DFT results

## SrHfO3 (space group Pm-3m), at 20 GPa
HSE06@PBE results
calculated energy band gap: 5.72 eV
lab value: SrHfO3 (cubic perovskite, Pm-3m) at ambient pressure: band gap = 6.1 eV

## Ta2NbN3 (space group P-6)
LAK results
calculated energy band gap: 0.00 eV

## Zn<sub>4</sub>SSe<sub>3</sub> (space group Cc)
PBE+D3 results
calculated energy band gap: 1.39 eV

## Ba<sub>2</sub>CuWO<sub>6</sub> (space group P4/mmm), P4/mmm-ordered, unlike-pair fraction 33%
DFT (PBEsol) results
calculated energy band gap: 0.00 eV

## antimonselite (antimony triselenide), (100) plane strained biaxially by +2%
HSE06@PBE results
calculated energy band gap: 1.45 eV
lab value: unstrained Sb2Se3 (orthorhombic, Pnma): band gap = 1.2 eV (0 K, approximate)

## gallium phosphide (GaP) (space group R-3m)
HSE06@PBE results
calculated energy band gap: 1.43 eV
lab value: GaP (F-43m): band gap = 2.3 eV (p-type)

## CdHgSe<sub>2</sub> (space group R3m), (0001) plane strained biaxially by -2%
HSEsol results
calculated energy band gap: 0.41 eV

## Cs<sub>4</sub>Si<sub>3</sub>Se<sub>3</sub> (space group Fmm2)
AM05 results
calculated energy band gap: 0.00 eV